Computed values

3C-SiC [F-43m], Sn on C's site, charge +3, 3 unpaired electrons, no free-carrier scattering, 1e20 defects/cm³ by PBEsol (partly with r2SCAN force constants) + T-matrix and Boltzmann transport (remark: the same calculation in r2SCAN missed its lab check on dopants that give free carriers; the defect's scattering is probably a little low; leaves out scattering by the defect's spin or reorientation; may not be converged in the phonon mesh; from a small supercell, whose images affect the defect strongly) => lattice thermal conductivity κ_L at room temperature including only the force-constant perturbation of the defect 226 W/(m K)